DFT results

r2SCAN gives the (Mg_Si–V_O) defect complex in alpha-quartz SiO2 (M_tot = 0 μ_B at q = +2, M_tot = 1 μ_B at q = +1, metastable state at q = +1) (remark: it has rearranged away from the named sites; an unsure charge correction; from an extrapolated curve; such values missed their lab check) an E_rel (q = +2, from the q = +1 geometry) of 2.35 eV.
PBEsol ΔSCF on r2SCAN+rVV10 geometries predicts that a surface Hf atom (bonded to 7 O, and to S of the adsorbate; 1.5 Å below the adsorbate-free surface's top heavy atom) beside reacted MeSH (split into CH3S (on Hf) and H (on O)) on bare (-111) surface of monoclinic HfO2 (coverage = 0.76/nm2) (remark: its lab check passed, but had no case like this; other products may be lower; less sure for a transition metal in a compound) has a XPS chemical shift of Hf 4f7/2 from the substrate component of 0.06 eV.
rev-vdW-DF2 gives the band of the rock of CH3 bonded to Si (mixed with the antisymmetric Si-C stretch of CH3 bonded to Si; the 2nd highest in wavenumber of 3 such; 2 modes per cell) at the reacting site after the step SiMe3(NMe2) → SiMe3* + NMe2* on bare Au(111) (1.2 nm² cell) (remark: not checked against measurements; the real surface's full reconstruction is left out; the product may have lower forms) a surface-normal component of the infrared intensity per cell of 0.2 km/mol.
r2SCAN gives an H atom (neighbours Ga at 1.52 Å (which has 3 O); nearest O at 2.53 and 2.55 Å) at an O vacancy holding one H (charge -1; as H on metal; the missing O was bonded to 3 Ga; nearest metals Ga at 1.6 Å, Ga at 1.9 Å, Ga at 2.1 Å, Ga at 3.2 Å and Ga at 3.4 Å) in amorphous form of Ga2O3 (remark: such values missed their lab check, which had only other elements; a learned potential made the glass; metals trap two of the electrons) a ²H C_Q of 0.082 MHz and an EFG asymmetry parameter η of 0.03.
LDA predicts that Ruddlesden-Popper-type Sr4Zr3O10 ((001) thin film, -2% in-plane biaxial strain, P21/c, ideal Ruddlesden-Popper setting with a ≤ b) (remark: not checked against measurements; the Ruddlesden-Popper cell can't hold tilts that may lower it) has an a-axis lattice constant of 3.984 Å, a unit cell parameter b of 3.984 Å, a c of 29.280 Å, a volume per formula unit of 232.36 Å3, a mean octahedron–anion–octahedron bond angle of 154.0 degrees and a maximum lattice angle deviation from 90° of 0.3 degrees.
HSE06 ΔSCF on HSE06+D3(BJ) geometries predicts that an O atom (bonded to 2 Hf at 1.92 to 1.96 Å with an angle of 137°; 4.7 Å from the defect's centre; 6.6 Å into the amorphous HfO2 from the other interface) at an O vacancy (charge 0; 5.2 Å into the amorphous HfO2 from the interface) in a stack of amorphous HfO2 on single-layer WS2 (remark: atoms' shifts narrowly missed their lab check; one small model of the interface) has a ΔBE(O 1s) vs. the interior mean of defect-free amorphous HfO2 of -0.56 eV.
PBEsol predicts that randomly placed interstitial C atoms in Ni2Si (#62) (6.2 defects per 100 lattice sites) has a minimum C–C nearest-neighbor distance of 3.65 Å, a closest C···Si contact of 1.82 Å, a closest C···Ni contact of 1.90 Å, a minimum Si–Si nearest-neighbor distance of 2.86 Å, a closest Si···Ni contact of 2.23 Å and a minimum Ni–Ni nearest-neighbor distance of 2.44 Å.
DD-PBE0 on HSE06 geometries predicts that the (Al_Ga–B_Ga) defect complex in GaN (charge +1, spin 1/2, about Cs symmetry, nucleus: Ga with 4 N at 1.93 to 2.05 Å, 5.21 Å from the atom with the most spin) (remark: the isotropic part lacks core polarization) has a ⁶⁹Ga isotropic hyperfine coupling of -7.96 MHz and a ⁶⁹Ga anisotropic hyperfine parameter b (A∥ = a + 2b) of 1.31 MHz.
HSE06 gives V_Ga near the interface of pseudomorphic Al0.25Ga0.75N on GaN(0001) (d = 1.0 Å into Al0.25Ga0.75N from interface 2, (000-1) N-face of GaN abutting Al0.25Ga0.75N, NN: 4 N) (remark: one site in one model; this method missed its lab check) a vertical CTL from q = -1 to q = -2 with respect to the GaN VBM of 2.39 eV, a relaxation energy after the vertical transition from charge -1 to -2 of 0.64 eV, a vertical CTL from q = -2 to q = -1 with respect to the GaN VBM of 1.22 eV, a relaxation energy after the vertical transition from charge -2 to -1 of 0.53 eV and a ΔQ (-1/-2) of 1.6 amu^½ Å.
HSE06 predicts that the (Be_Ga–V_As) defect complex in GaAs (charge +1, spin 1/2, about Cs symmetry, nucleus: Ga with 4 As at 2.45 to 2.48 Å, 4.04 Å from the atom with the most spin, mean of 2 alike) (remark: this charge is never the stable one) has a local spin population from Voronoi analysis of 0.017 electrons, a site-projected net spin of s character (PAW sphere) of 0.004 electrons, an atomic p spin population ρp (PAW sphere) of 0.009 electrons and a d-projected spin magnetization within the atom's PAW sphere of 0.002 electrons.
RPBE//r2SCAN+rVV10 predicts that the reaction Sn(NMe2)4 → Sn(NMe2)3* + NMe2* (dissociative adsorption) on clean wurtzite ZnO(10-10) surface (surface supercell of 1.34 nm²) (remark: not checked against measurements) has a precursor-state adsorption energy before reaction (negative = bound) of -0.58 eV and a product energy referenced to the separated reactants, at the energetically preferred site found of -0.91 eV.
PBEsol gives platinum diffusing through bulk copper (remark: the same calculation in r2SCAN missed its lab check) a relative stability of substitutional Pt (energy above the lowest-energy Pt state there) of 0.00 eV and an excess energy of the Pt_Cu–V_Cu defect complex over the most favorable Pt state there of 1.22 eV.
r2SCAN+rVV10 predicts that Bi/K co-doped perovskite CaTiO3 (1 Bi_Ca + 1 K_Ca per 8 f.u.) (stress-free orthorhombic cell (Pmm2), most stable ordering examined) (remark: not checked against measurements; functionals give different space groups) has an oxygen character of the valence-band-edge states of 0.97 and a proportion of the conduction band edge derived from titanium states of 0.95.
optB88-vdW//rev-vdW-DF2 gives CH2CN adsorbed on Al-terminated NiAl(100) (remark: the same calculation in rev-vdW-DF2 missed its lab check) a formation energy relative to CH4(g), NH3(g) and H2(g) of 1.01 eV.
HSE06 on r2SCAN geometries gives a hydroxyl's H at interstitial H (charge -1; with two electrons trapped on metals) in a-InGaZnO4 (low density, 5.24 g/cc) (remark: such values missed their lab check, which had only other elements; a learned potential made the glass; some sites may ionize in a larger cell; some sites aren't minima in HSE06; most sites include a lasting rearrangement of the glass; most sites are probably less stable than at charge +1) a mean abs(C_Q) for ²H over the 7 sites whose O is coordinated to 1 In + 1 Zn of 0.291 MHz and a mean abs(C_Q) for ²H over the 4 sites whose O is coordinated to 1 In + 2 Zn of 0.277 MHz.
TASK on r2SCAN geometries predicts that ZnSe (F-43m) with Al on 6.25% of the Zn sites (1.4×10²¹ cm⁻³) (periodic array of neutral dopants, at the undoped r2SCAN lattice, no spin-orbit coupling) (remark: not checked against measurements) has a number of free electrons per dopant atom of 1.
r2SCAN with semicore states predicts that an In atom (bonded to 5 O at 2.07 to 2.45 Å) in non-crystalline In-Zn oxide of metal composition In:Zn = 5:1 (pristine, quenched model 3) (remark: such values missed their lab check, which had only other elements; a learned potential made the glass) has a ¹¹⁵In C_Q of -247 MHz.
rev-vdW-DF2 predicts that Mo(PhMe) adsorbed on Mo(110) precovered with 9.1 O per nm² (A = 1.75 nm²) (remark: this method missed its lab check on clean surfaces; an adsorbate's ring lies on the surface, and has nearly left its metal; the clean surface was searched harder than the layer; the clean surface's cell may differ in width; it binds differently on the clean surface) has an adsorption energy relative to that on the clean surface (positive = destabilized) of 0.65 eV.
r2SCAN with a full core hole predicts that an O atom (neighbours Zn at 1.97 Å (which has 4 O), In at 2.07 Å (6 O), Zn at 2.08 Å (4 O), In at 2.31 Å (6 O)) in amorphous In-Zn oxide (In:Zn = 1:1) (defect-free, quenched sample 5, 1 eV broadening, energy scale calibrated to ZnO's measured peak) (remark: not checked against measurements; a learned potential made the glass) has an O K-edge XAS peak cross-section (1st of 2 peaks) of 0.97 Mb and an absolute height of the 2nd of 2 peaks in the oxygen K-edge absorption spectrum of 0.91 Mb.
rev-vdW-DF2 gives solid Os(C7H7O)(C5H5) (C7H7O has SMILES CC([O-])=C1C=CC=C1) (hypothetical P21/c molecular crystal with 4 formula units in the primitive cell, packing taken from the Ru analog) (remark: this method missed its lab check on differences between like compounds) a Δ_subE_ZPE of -4.5 kJ/mol.
optB88-vdW//rev-vdW-DF2 gives the loss of one F atom from adsorbed OCFO to the Ir(100) surface, leaving CO2* and F* (remark: not checked against measurements) a reaction energy relative to isolated adsorbed species, without coadsorbate interactions of 0.19 eV.
PBE0-D3(BJ)//ωB97X-D3(BJ) gives the gas-phase dissociative electron attachment e⁻ + Zr(OMe)3(OSiMe3) → Zr(OMe)2(OSiMe3) + OCH3⁻ (remark: not checked against measurements) a thermodynamic threshold (T = 0 K) of 3.32 eV.
DD-r2SCAN predicts that Ti_Zn in sphalerite (ZnS) (spin-polarized, total moment 0 μB at charge state +2 and 1 μB at charge state +1) (remark: such values missed their lab check) has a vertical emission energy for radiative electron capture at charge state +2 of 2.60 eV, an optical ionization energy (vertical) for electron detrapping from charge +1 of 3.62 eV, a vertical luminescence energy for valence-band hole capture, initial defect charge +1 of 0.31 eV and a vertical photoionization energy for hole emission from charge state +2 of 1.33 eV.
ωB97M-V/C-PCM//B3LYP-D4 with no outer waters gives [Au(C3H4N2)(H2O)]⁺(aq) + C3H4N2(aq) ⇌ [Au(C3H4N2)2]⁺(aq) + H2O (ligand, in any protonation state: pyrazole) (remark: the same calculation in ωB97M-V/SMD missed its lab check) a log K for binding at 25 °C of 9.8.
r2SCAN+rVV10 predicts that wurtzite AlN co-doped with Li (12.5% of cation sites) and V (12.5% of cation sites) (0 GPa, one Al36Li6V6N48 quasirandom supercell, spatially uniform +P to −P switching through P6_3/mmc) (remark: not checked against measurements; a structure wasn't relaxed in its final electronic state; a structure has almost no gap, so the k-mesh may be too coarse; an electronic state is unsure) has a ferroelectric switching barrier of 57.2 meV per formula unit and an energy of the switched state referenced to the as-built state, dopants staying on the same sites of -14.7 meV per formula unit.
HISS gives Rh_Ge in rutile GeO2 (#136) (spin-polarized, total moment 1 μB at charge state 0 and 0 μB at charge state -1) (remark: such values missed their lab check) a full width at half maximum of the emission band at 0 K for electron capture at charge 0 of 0.61 eV and a PL FWHM (0 K, hole capture, initial charge -1) of 0.60 eV.
ωB97M-V/SMD//B3LYP-D4 predicts that the first transition state in the aqueous oxidation of the Si-C bond of Si(OH)F2-CH3 (a cluster model of a low-k organosilicate) by HO2⁻ (3 further explicit waters, etchant at 1 mol/L, multistep oxidation; at this point: Si-O forms) has a Si–C(leaving group) Wiberg bond index of 0.81, a q_IAO(central Si) of 1.93 e, an IAO-derived partial atomic charge on the C being displaced of -0.95 e and a Wiberg bond index (WBI) for the incipient Si–O bond of 0.08.
r2SCAN gives a W atom (bonded to 1 N at 1.93 Å, 1 O at 2.03 Å and 6 W at 2.57 to 3.47 Å; bonded to the added N; in the electrode's outer plane that the polarization points towards) at N on O's site (in the electrode's outer plane that the polarization points towards) in a stack of orthorhombic Hf0.5Zr0.5O2 sandwiched between W(001) electrodes with 6.0 additional O atoms/nm² (remark: one small model of the interface; the stack has a lower, rebuilt form; includes a wider rearrangement of the stack; atoms move off their sites) a tungsten net charge from Bader partitioning of the ground-state density of 0.83 e.
r2SCAN gives a Ga atom (bonded to 4 O; 3.71 Å from the defect) at an O vacancy (charge 0; the missing O was bonded to 3 Ga; nearest metals Ga at 1.3 Å, Ga at 1.8 Å, Ga at 2.9 Å, Zn at 3.4 Å and Ga at 3.5 Å) in amorphous Ga-Zn oxide (Ga:Zn = 2:1) (remark: not checked against measurements; a learned potential made the glass; includes a lasting rearrangement of the glass; with the core hole its sign may differ) a ΔEB(Ga 1s, initial state) with respect to the pristine-film Ga average of 0.31 eV and a change in the atom's initial-state Ga 1s binding energy on introducing the defect of 0.22 eV.
HISS predicts that O-vacancy defect near the interface between HfO2 and Ge(001) (0.4 Å into the amorphous HfO2 from interface 1, the upper (001) face of Ge against HfO2, at a site bonded to 2 Ge + 1 Hf) (remark: one site in one model; a metastable level in HSE06; a nearby site is lower; a lower state of another sort isn't counted; includes a wider rearrangement of the stack; the carrier is trapped on other atoms nearby; a lower structure may be missing; a broken-symmetry spin state; the same calculation in HSE06 missed its lab check) has a trap energy ET − EV for the +2/+1 transition, referenced to the Ge valence band of 0.13 eV.
rev-vdW-DF2 gives Ru(CH3C(O)CHC(CH2)O)(acac)2 adsorbed on Al/Ru-terminated RuAl(110) (acac: acetylacetonate) a r_max(Ru–O), adsorbate-internal bonds of 2.08 Å and a r_max(C–O), adsorbate-internal bonds of 1.40 Å.
r2SCAN + transition-state theory with a kT/h prefactor predicts that a normal Si–O bond near the interface of SiO2 on Si0.5Ge0.5(001) with its lattice strained to that of Si (0.8 Å into the amorphous SiO2 from interface 1, total charge 0, reaction: among the atoms of Si-O + H2O, a step that breaks O-H and forms Si-O, Si-O and O-H) (remark: one path at one site in one model; a more direct path may be much lower; not checked against measurements) has a base-10 logarithm of the zero-point-corrected forward rate in s⁻¹ at 125 °C of -13.7, a base-10 logarithm of the zero-point-corrected forward rate in s⁻¹ at 400 °C of -2.6, a log10 of the ZPE-corrected reverse rate constant in s⁻¹ at 125 °C of 3.3 and a log10 of the ZPE-corrected reverse rate constant in s⁻¹ at 400 °C of 7.4.